{"formula": "Y3In3TiS8", "sg": "R-3m, no. 166", "xc": "r2SCAN+rVV10", "root-mean-square displacement of Y along one axis at 298 K [Å]": 0.097, "root-mean-square displacement of In along one axis at 298 K [Å]": 0.177, "root-mean-square displacement of Ti along one axis at 298 K [Å]": 0.098, "root-mean-square displacement of S along one axis at 298 K [Å]": 0.099}
{"formula": "La6TeO12", "sg": "R-3, no. 148", "xc": "r2SCAN", "average on-site harmonic force constant for lanthanum [N/m]": 203, "average on-site harmonic force constant for tellurium [N/m]": 628, "average on-site harmonic force constant for oxygen [N/m]": 149}